{"compound": "CsKPt3Se4", "space_group": "Fmm2", "method": "r2SCAN+rVV10", "volume per atom [Å3/atom]": 27.2}